* La4Pt2Au (Fdd2): r2SCAN meta-GGA Fermi velocity 1.57 10⁵ m/s